Computed values

compound  symmetry  case  method  remark  highest Γ-point phonon frequency [cm⁻¹]
HfNb3CN2  Imm2  -  PET-OMAD-S (machine-learned potential)  without LO-TO splitting  659
RbTiBr3  P63/mmc  -  PET-OMat-S (machine-learned potential)  without LO-TO splitting  233
Pb4Sn3S2Te5  Cm  -  MACE-MPA-0 (machine-learned potential)  without LO-TO splitting  175
Ni2CuSe6  C2/m  -  PBEsol  without LO-TO splitting  266
Mg2LuAu2Ga2  R-3m  -  PET-OMat-S (machine-learned potential)  without LO-TO splitting  254
CsHgSbCl6  P312  -  PBEsol  without LO-TO splitting  245
IrRu4Ag3  P3m1  -  PET-OMat-S (machine-learned potential)  without LO-TO splitting  263
SrAgTeI  P4/nmm  -  PBEsol+D3(BJ)  without LO-TO splitting  147
Cu2RhCo4Ni  P4/mmm  -  PBEsol  without LO-TO splitting  282
Hf2Al2C  R-3m  -  PBEsol  without LO-TO splitting  626
TaNbV2C3  R3m  -  MACE-MPA-0 (machine-learned potential)  without LO-TO splitting  613
YCo2P2  I4/mmm  -  PBEsol  without LO-TO splitting  397
MnRh2In  P4/mmm  -  r2SCAN  without LO-TO splitting  246
Ta2Pd2AlIn  P-4m2  -  LDA  without LO-TO splitting  295
Ba2SrZr3O9  Cmm2  -  SevenNet-l3i5 (machine-learned potential)  without LO-TO splitting  756
TiNiGe half-Heusler  -  -  PBEsol  without LO-TO splitting  289
Hf3PN  Cmcm  -  PBEsol  without LO-TO splitting  602
Sr2AsCl  R-3m  -  HISS  without LO-TO splitting  171
U2OsC2  I4/mmm  +3.6% biaxial strain in the (001) plane, other dimensions held  PBEsol  without LO-TO splitting  625
SrMgAg2Au3  C2  -  MACE-MPA-0 (machine-learned potential)  without LO-TO splitting  248
BaTaIrO6  P312  -  r2SCAN  without LO-TO splitting  725
Sc2MnAgC  P4/mmm  -  LDA  not the ground state; doubtful; without LO-TO splitting  787
Co2Sn3Pb  Fmm2  -  PBEsol  without LO-TO splitting  212
IrNiAg2Al6  Amm2  -  PET-OMat-S (machine-learned potential)  without LO-TO splitting  352
SmInTe2  R-3m  -  PET-OMat-S (machine-learned potential)  without LO-TO splitting  138
Fe2PtPd3Rh2  Pmmm  -  PET-OMat-S (machine-learned potential)  without LO-TO splitting  218
MnIrCoGe  F-43m  -  HSE12s  without LO-TO splitting  255
Nb2CSe2  R-3m  started as R-3m  HSE06+D3(BJ)  without LO-TO splitting  609
ScIrRu2  P4/mmm  -  PBEsol  without LO-TO splitting  273
CdZn2STe2  C222  -  PBEsol  without LO-TO splitting  247
WHf3O8  Immm  -  PET-OMat-S (machine-learned potential)  without LO-TO splitting  766
In2SSeTe  Pm  -  PET-OMat-S+D3(BJ) (machine-learned potential)  without LO-TO splitting  324